Computed values

At the r2SCAN level, ScAgTi<sub>2</sub>O<sub>6</sub> (I-42m) shows a directionally averaged hole effective mass (harmonic mean) of 1.750 mₑ.